According to MVS, Pt2Ti2SiGe (P4mm, tetragonal) has a calculated band-gap energy of 0.00 eV.
According to HSE06 hybrid DFT, Y4CoCuS2 (Pm) has a calculated band-gap energy of 0.00 eV.
At the PBEsol+DMFT level, the Ti6In2O (111) surface (Fm-3m, cubic) (4.8 Å film) shows a calculated band-gap energy of 0.00 eV.
At the HSEsol level, the Sr2FeAuO6 (11-20) surface (R-3, rhombohedral) (5.6 Å film) (remark: not the ground state) shows a calculated band-gap energy of 0.85 eV.
At the r2SCAN meta-GGA level, the Y3Ni2Si2 (100) surface (Immm, orthorhombic) (4.0 Å film) shows a calculated band-gap energy of 0.00 eV.
At the rev-vdW-DF2 level, Ta2Mo3S10 (Cm, monoclinic) shows a calculated band-gap energy of 0.00 eV.
At the DFT (PBEsol) level, CoPtAl2 (P21) shows a calculated band-gap energy of 0.00 eV.
At the HSE06 hybrid DFT level, CeCuAl (P-62m) shows a calculated band-gap energy of 0.00 eV.
According to HSE06 hybrid DFT, Hf3Zr6N (Cmc21) has a calculated band-gap energy of 0.00 eV.
At the HSE06 hybrid DFT level, the (010) surface of Ta3Mo (Immm) (6.9 Å film) shows a calculated band-gap energy of 0.00 eV.
According to HSE06 hybrid DFT, the (100) surface of Ba2OHI (C2/m) (12.2 Å film) has a calculated band-gap energy of 4.08 eV.
According to HSEsol, gallium arsenide (GaAs) (P4_2/mnm, tetragonal) has a calculated band-gap energy of 1.24 eV. Experiment gives GaAs (phase not stated) a band gap of 1.42 eV (298 K, direct, intrinsic).